Calculated properties

| Formula | Symmetry | Method | Theoretical onset above band gap [eV] | Onset of direct absorption at 10 per μm [eV] | Direct absorption at 589 nm [per μm] | Efficiency of an ideal solar cell 0.5 μm thick by direct absorption [%] |
|---|---|---|---|---|---|---|
| RbSn3As3 | Pnma | r2SCAN+rVV10 shifted to the HSE06 gap | 0.28 | 1.91 | 17 | 24.1 |
| La3CuO2Se3 | Pnma | r2SCAN shifted to the HSE06 gap | 0.39 | 2.95 | 4.1 | 20.6 |
| NaMgBi | P4/nmm | r2SCAN shifted to the HSE06 gap + SOC | 0.27 | 1.65 | 18 | 1.1 |
| KLuPo2 | P63/mmc | r2SCAN shifted to the HSE06 gap + SOC | 0.59 | 1.92 | 23 | 17.2 |